First-principles data

crystal & space group & functional & result \\
\hline
Ti2Pd9Ag & P4/mmm & r2SCAN & electron occupation of the 3d subshell per titanium atom 2.6; normalized first moment of the occupied Ti 3d projected density of states about E$_F$ -2.56 eV; electron occupation of the 4d subshell per palladium atom 9.3; normalized first moment of the occupied Pd 4d projected density of states about E$_F$ -2.85 eV; electron occupation of the 4d subshell per silver atom 9.8; normalized first moment of the occupied Ag 4d projected density of states about E$_F$ -4.26 eV \\
LaPaGe$_2$O$_8$ & I$\bar{4}$m2, #119 & r2SCAN & electric field gradient V$_{zz}$ at La 8.73 ×10²¹ V/m²; (V$_{xx}$ − V$_{yy}$)/V$_{zz}$ at the La site 0.00; La NQCC (absolute value) 43.5 MHz; highest nuclear quadrupole resonance frequency of lanthanum 9.32 MHz; electric field gradient V$_{zz}$ at Pa -20.0 ×10²¹ V/m²; (V$_{xx}$ − V$_{yy}$)/V$_{zz}$ at the Pa site 0.00 \\
IrPd2Al2 & Cmmm & r2SCAN & width of the hyperbolic region 0.00 eV; absorptive part ε$_2$ of the interband dielectric function averaged from 800 to 2500 nm 17 \\
manganese selenate & Pnma, #62 & r2SCAN+U & electron occupation of the 3d subshell per manganese atom 5.1; centre of gravity of the occupied Mn 3d states with respect to the top of the valence band -2.21 eV; electron occupation of the 4p subshell per selenium atom 1.4; centre of gravity of the occupied Se 4p states with respect to the top of the valence band -6.76 eV; electron occupation of the 2p subshell per oxygen atom 5.0; centre of gravity of the occupied O 2p states with respect to the top of the valence band -3.71 eV \\